First-principles data

Q: What does HSE06-D3(BJ)//r2SCAN+rVV10 with a ωB97M-V cluster correction give for the reaction O-H* + MgCp2 → O-Mg(C5H5)* + CpH (first ligand exchange) on Si(100)-(2×1) with one Si–OH and one Si–H on every dimer (same-side OH ordering along the row) (calculated in a cell of 1.18 square nanometers) (remark: r2SCAN+rVV10 missed its lab check on barriers; a higher saddle may lie on the way)?
A: The activation energy from the adsorbed state is 0.37 eV, the TS energy relative to isolated reactants is -0.38 eV, the reverse barrier from the adsorbed products is 0.68 eV and the overall Ea (max. rise from any state to a later state, incl. desorption) is 0.37 eV.